Calculated properties

RhSe2O8 in C2/m, No. 12 was studied in HSE06+D3(BJ), where its net magnetic moment equals 0.09 μB per atom.
Within r2SCAN+rVV10, Co2Pt7 in Fmmm, No. 69 is found to have a net magnetic moment of 0.71 μB per atom.
Within HSE06, a tetragonal Heusler Rh2CoSb(100) slab (slab thickness = 7.9 Å) is found to have a net magnetic moment of 0.66 μB per atom.
a CoV(110) slab in Pm-3m, No. 221 (slab thickness = 10.1 Å) was studied in r2SCAN (remark: doubtful), where its net magnetic moment equals 0.50 μB per atom.
Within LDA, NbRu2Fe in P4/mmm, No. 123 is found to have a net magnetic moment of 0.98 μB per atom.
Within HSE06, a (100) surface slab of lanthanum vanadite (LaVO3) (slab thickness of about 8 Å) (remark: not the ground state) is found to have a net magnetic moment of 0.40 μB per atom.
Within SCAN+rVV10, TiAu3Zn2 in P4/mmm, No. 123 is found to have a net magnetic moment of 0.16 μB per atom.
Na2ZnCuF6 in Amm2 was studied in HSE06, where its net magnetic moment equals 0.10 μB per atom.
a EuHgPb(10-10) slab in P63mc, No. 186 (slab thickness = 17.2 Å) was studied in r2SCAN, where its net magnetic moment equals 2.38 μB per atom.
Gd3CuO6 in P-1, No. 2 was studied in PBEsol, where its net magnetic moment equals 2.10 μB per atom.
Within r2SCAN, a Fe3Si4(010) slab in C2/m, No. 12 (slab thickness = 3.6 Å) is found to have a net magnetic moment of 1.11 μB per atom.
Within HSE06, Mn4ZnGaC2 in P-6m2, No. 187 is found to have a net magnetic moment of 1.31 μB per atom.
Within HSE06, a CoAl3(0001) slab in P63/mmc, No. 194 (slab thickness = 3.7 Å) is found to have a net magnetic moment of 0.28 μB per atom.
Within rVV10, a 2D sheet of VSCl in C2/m, No. 12 (2 ML) is found to have a net magnetic moment of 0.18 μB per atom.
Within HSE06, Ti3CrRu4 in P4/mmm, No. 123 is found to have a net magnetic moment of 0.31 μB per atom.
a FePt2(001) slab in I4/mmm, No. 139 (slab thickness = 17.0 Å) was studied in HSE06, where its net magnetic moment equals 1.34 μB per atom.
Within r2SCAN, an Ir5Co(10-10) slab in P-62m, No. 189 (slab thickness = 8.1 Å) (remark: not the ground state) is found to have a net magnetic moment of 0.41 μB per atom.
Within HSE06, a Mn6Co5Ga(010) slab in Cmmm, No. 65 (slab thickness = 18.1 Å) is found to have a net magnetic moment of 2.52 μB per atom.
Within r2SCAN+rVV10, Fe10CoPd in C2/m is found to have a net magnetic moment of 2.48 μB per atom.
Within HSE06, MnFeAl4 in P4/mmm (remark: doubtful: the run may have ended in a false, metastable or unconverged electronic or spin state) is found to have a net magnetic moment of 0.17 μB per atom.
Within r2SCAN, ZrTi4Co in P4/mmm, No. 123 is found to have a net magnetic moment of 0.06 μB per atom.
Within r2SCAN, Co2Pt3Cu in P4/mmm, No. 123 is found to have a net magnetic moment of 0.84 μB per atom.
barium vanadium sulfide (BaVS3) in C2221, No. 20 was studied in HSE06, where its net magnetic moment equals 0.20 μB per atom.
Within HSE06, ZrFe4Si2 in P42/mnm, No. 136 is found to have a net magnetic moment of 1.57 μB per atom.
Within r2SCAN, a VSiSb(100) slab in P4/nmm, No. 129 (slab thickness = 8.8 Å) is found to have a net magnetic moment of 0.27 μB per atom.
Co2Pd2PtMn4 in C2/m, No. 12 was studied in optB88-vdW, where its net magnetic moment equals 1.80 μB per atom.
The (111) surface of CoPt3 in Pm-3m (4.4 Å film) was studied in optB86b-vdW, where its net magnetic moment equals 0.73 μB per atom.
a Co2CuAl2(110) slab in I4/mmm, No. 139 (slab thickness = 4.0 Å) was studied in PBEsol, where its net magnetic moment equals 0.44 μB per atom.
Within r2SCAN, the (10-10) surface of MnAl6Si2 in P-62m (5.9 Å film) is found to have a net magnetic moment of 0.19 μB per atom.
Within HSE06, Ba4Mn3NiAs4N2 in P1, No. 1 (remark: doubtful) is found to have a net magnetic moment of 0.79 μB per atom.
Within HSE06, MnCoFe6Ni16 in Cmmm is found to have a net magnetic moment of 1.53 μB per atom.
a Ba2VO4(001) slab in I4/mmm, No. 139 (slab thickness = 13.3 Å) was studied in vdW-DF-cx, where its net magnetic moment equals 0.10 μB per atom.